Calculated properties

According to r2SCAN ΔSCF on r2SCAN+rVV10 geometries, a surface Ir atom (bonded to 9 Ir, and to C of the adsorbate; 0.1 Å above the adsorbate-free surface's top heavy atom; one of 3 alike) beside the adsorbed product of the step Pt(MeCp)Me3 → C9H15Pt* + H* (Pt(MeCp)Me3 dissociates at a C-H bond of the ring's methyl) on bare Ir(111) slab (coverage = 0.98/nm2) (remark: its lab check passed, but had no case like this; the product may have lower forms) has a core-level Ir 4f7/2 binding energy (from the Fermi level, calibrated to one measured line) of 60.55 eV, a core-level Ir 4f7/2 binding-energy shift (relative to the substrate's own line) of -0.26 eV, an initial-state part of the Ir 4f7/2 shift (relative to the substrate's own line) of -0.37 eV and a final-state (screening) part of the Ir 4f7/2 shift (relative to the substrate's own line) of 0.11 eV.